Calculated properties

| crystal | case | theory | remark | ΔEB(Zn 2p3/2) relative to the substrate line [eV] |
|---|---|---|---|---|
| amorphous InGaZnO4 surface with OH at an areal density of 6.9 nm⁻² | surface Zn atom (bonded to 3 O, and to N of the adsorbate; 1.0 Å below the adsorbate-free surface's top heavy atom) beside intact adsorbed SiMe2(NMe2)2, adsorption density 0.86 nm⁻² | PBEsol ΔSCF on r2SCAN+rVV10 geometries | its lab check passed, but had no case like this; one small patch, and a learned potential made the glass; the surface is metastable, as it has a lower form; a bond of the surface opens | -0.03 |